SrCuBi in P6_3/mmc, hexagonal, valence-band holes by r²SCAN + spin-orbit coupling (remark: The undoped crystal's own electrons and holes change the coefficient by 10 μV/K or more up to 10¹⁹ per cm³ at 300 K, up to 10²⁰ at 600 K and up to 10²⁰ at 900 K, and the second set's often at heavier doping and lower temperature too. Those values, of which some even have their sign reversed, hang on the overlap, and on giving electrons and holes the same relaxation time. r2SCAN can close a real gap) → Seebeck coefficient S at T = 600 K and doping concentration 1e+18 cm⁻³ -22 μV/K, Seebeck coefficient S at T = 600 K and doping concentration 1e+19 cm⁻³ -14 μV/K, Seebeck coefficient S at T = 600 K and doping concentration 1e+20 cm⁻³ 43 μV/K